Calculations on a (10-11) slab of Rh<sub>3</sub>Sm<sub>2</sub>Zn [#166] with r²SCAN yield a γ<sub>surf</sub> of 1.59 J/m^2. Calculations on Ba<sub>8</sub>CaO<sub>48</sub>Sr<sub>7</sub>Ti<sub>16</sub> [#107] with r²SCANh yield a V/N of 12.3 A^3/atom. With HSE, we obtain for CaO<sub>4</sub>Sr<sub>3</sub> [#221] a theoretical lowest direct bandgap of 4.86 eV and a theoretical E<sub>g</sub>^SOC of 4.83 eV. Calculations on AgMo<sub>24</sub>Si<sub>7</sub> [#204] with r²SCAN yield a ΔE<sub>f</sub> of -0.24 eV atom⁻¹. Calculations on a neutral N vacancy in MgN<sub>2</sub>Sr<sub>2</sub> [#139] with r²SCAN yield a net moment change per monovacancy (ΔM<sub>vac</sub>) of 0.00 μB. Calculations on Tl2SnSeS2 [C2/m] with r²SCAN yield a density ρ of 6.35 g/cm^3, a formation energy ΔE<sub>cp</sub> relative to the most competing phases of 7 meV atom⁻¹ and an E<sub>coh</sub> per atom of 3.13 eV atom⁻¹. Calculations on L21-AlNi<sub>2</sub>Ti with r²SCAN yield a V/N of 12.5 A^3/atom. With r²SCAN, we obtain for Hg<sub>3</sub>SbSr<sub>4</sub> [#139] a ΔE<sub>f</sub> of -0.76 eV atom⁻¹. With LDA, we obtain for a neutral Pd vacancy in D022 Pd<sub>3</sub>Ta [#139] (Pd-rich limit) an energy of formation of 2.17 eV. With r²SCAN, we obtain for a (011) slab of Sc<sub>2</sub>Si<sub>4</sub>W<sub>3</sub> [#62] a γ<sub>surf</sub> of 2.07 J/m^2. With r²SCAN, we obtain for LaV3O9 [P21/m] a self-trapped electron level depth of 1.34 eV and an electron self-trapping energy of 0.50 eV. Calculations on strontium lutetium oxide [#63] with r²SCAN yield a ΔE<sub>f</sub> of -3.60 eV atom⁻¹. Calculations on Bi2SeS2 [Pnma] with rev-vdW-DF2 yield a V/N of 27.7 A^3/atom. Calculations on NdRbS<sub>2</sub> [#166] with r²SCAN yield a G-modulus of 26 GPa and an elastic modulus (E) of 65 GPa. With r²SCAN, we obtain for Co8Ni23Pd [P4/mmm] (remark: the magnetic order is undecided) a total magnetic moment per atom of 1.03 Bohr magnetons per atom. With r²SCAN, we obtain for GeMn<sub>2</sub>Ni<sub>5</sub> [#123] a largest local moment of 3.60 μB, a μ_0M_s of 0.04 T, an absolute value of the spin polarization at E<sub>F</sub> of 16 % and a FM stabilisation energy against the most favourable competing order of -156 meV per magnetic atom. With r²SCAN, we obtain for FeNi<sub>15</sub>Sb<sub>4</sub> [#11] a V/N of 12.2 A^3/atom. With DD-r²SCANH, we obtain for Be<sub>2</sub>CaP<sub>2</sub> [#164] a theoretical energy gap of 1.55 eV. Experimentally, As2Fe2H2O10Pb (carminite, Cccm) has a density of 5.22 g/cm³ (natural mineral, minor P and S). Calculations on As<sub>2</sub>Fe<sub>2</sub>H<sub>2</sub>O<sub>10</sub>Pb [#9] with r²SCAN+U yield a density ρ of 5.33 g/cm^3 and a formation energy ΔE<sub>cp</sub> relative to the most competing phases of -12 meV atom⁻¹. Calculations on BiCa<sub>2</sub>CrO<sub>6</sub> [#36] with r²SCAN (remark: the magnetic order is undecided) yield a total magnetic moment per atom of 0.10 Bohr magnetons per atom. With r²SCAN, we obtain for anti-Ruddlesden–Popper Bi<sub>2</sub>Ca<sub>4</sub>O a total magnetic moment per atom of 0.00 Bohr magnetons per atom. With r²SCAN, we obtain for a (104) slab of Ge<sub>2</sub>Mn<sub>2</sub>Pr [#139] a workfunction of 3.71 eV. Calculations on Y2Cu2Ge3 [Cmcm] with r²SCAN+rVV10 yield a bulk modulus K of 105 GPa. Calculations on Sc3Mg4Al [P4mm] with r²SCAN yield a surface energy of the most stable facet and termination of 1.01 J/m^2 and a work function Φ for the most stable facet and termination of 3.77 eV. With r²SCAN, we obtain for the (110) surface of NiIr3 [I4/mmm] a γ<sub>surf</sub> of 2.76 J/m^2. Calculations on In<sub>2</sub>Te<sub>8</sub>Zn<sub>5</sub> [#119] with HSE yield a p-type Fermi surface complexity factor calculated with the HSE06 hybrid functional of 1.0, a m<sub>h</sub>* in the lightest direction (HSE06) of 0.48 m_0, a m<sub>h</sub>* in the heaviest direction (HSE06) of 0.62 m_0, a HSE06 minimum direct VB1–VB2 splitting near the VBM of 0.02 eV, an assured hole complexity factor calculated with the HSE06 hybrid functional of 1.0 and an assured hole density-of-states effective mass (HSE06) of 0.56 m_0. With r²SCAN, we obtain for In<sub>5</sub>Mg<sub>3</sub> [#139] a V/N of 23.5 A^3/atom. With the study of a defect (r²SCAN+rVV10, against HSE06's band edges), we obtain for a Cu substitutional on Cd in Cd<sub>3</sub>HgS<sub>4</sub> [#215] a defect formation enthalpy at mid-gap E<sub>F</sub> under the growth conditions most favourable to the defect of 0.66 eV. Calculations on Cu<sub>2</sub>GeSe<sub>4</sub>Tl<sub>2</sub> [#42] with r²SCAN+rVV10 yield a density ρ of 7.31 g/cm^3, a formation energy ΔE<sub>cp</sub> relative to the most competing phases of 22 meV atom⁻¹ and an E<sub>coh</sub> per atom of 3.43 eV atom⁻¹. With r²SCAN+rVV10, we obtain for As<sub>2</sub>Cs<sub>3</sub>In [#72] a total magnetic moment per atom of 0.00 Bohr magnetons per atom. With r²SCAN, we obtain for Hf<sub>2</sub>MoTl [#123] a G-modulus of 56 GPa and an elastic modulus (E) of 147 GPa. Calculations on barium metatantalate [#55] (carriers: electrons) with HSE yield an electron effective mass m* along the axis of smallest mass (HSE06 hybrid functional, spin-orbit effects excluded) of 0.82 m_0, a HSE06 electron effective mass along the heaviest direction without SOC of 3.34 m_0, an assured electron density-of-states effective mass (HSE06, without SOC) of 2.10 m_0, a Fermi-surface complexity factor for electrons from the HSE06 hybrid functional neglecting spin-orbit interaction of 1.6, an assured electron complexity factor (HSE06, no SOC) of 1.6 and a min[E<sub>CB2</sub>(k) − E<sub>CB1</sub>(k)] near the CBM (HSE06, SOC neglected) of 0.17 eV.